DFT results

NbSe2 (niobium diselenide) in P6_3/mmc, antimony dopant on a niobium site (SbNb) (site 1 of 2), 1 out of 12 by r2SCAN+D3(BJ) → density of states within about 0.4 eV of the Fermi level 0.593 states/eV per atom
InGa2Te3 in C2/m, sheet, 2 layers by rev-vdW-DF2 → electron affinity 4.1 eV
Mo12Ir2PtAl in Pmm2 by DFT-r2SCAN → density of states within about 0.4 eV of the Fermi level 0.852 states/eV per atom
Ba2CaMg3 in P4/mmm, Sr substituting for Ca, 1 in 4 by DFT-r2SCAN → lattice constant a 4.271 Å, lattice constant c 12.72 Å, mean distance from the doped site to its 8 nearest neighbours 3.582 Å, change in volume per atom 1.379 %
rhombohedral Al6Ge5 in R-3c, Bi substituting for Al, 2.78% Bi-doped by optB86b-vdW → calculated gap between filled and empty levels 0.041 eV
Li2TeS3 in P21/c, (010) surface, 17.0 Å film by DFT-HSE06 → electron affinity 5.5 eV
VPtSe4, niobium dopant on a vanadium site (Nb_V) in a sheet, 1 out of 6 by DFT-r2SCAN → substitution energy -0.3 eV
monoclinic Cu2SiS3 in Cc, In substituting for Si, 1 in 6 by DFT (LDA) (remark: doubtful: it includes the strain energy of another functional's geometry) → substitution energy 0.7 eV
ordered In0.75Ga0.25P0.5Sb0.5 in R3m, (11-20) facet, film 6.5 angstroms in thickness by DFT (LDA) (remark: doubtful: it includes the strain energy of another functional's geometry) → surface energy 0.6 J/m²
Pd6Sb2P in P-62m, (10-10) surface, 6.0 Å film by SCAN+rVV10 → density of states within about 0.2 eV of the Fermi level 0.336 states/eV per atom
V4AuAsN2 in P-6m2, (11-20) facet, film 6.0 angstroms in thickness by DFT-HSE06 (remark: doubtful: it includes the strain energy of another functional's geometry) → surface energy 1.7 J/m²
BaIn3Bi in I4mm, (100) facet, film 4.9 angstroms in thickness by DFT-HSE06 (remark: doubtful: the cells may differ in a second way, such as a distortion that only some of them made, so their differences needn't come from the stated change) → work function 3.4 eV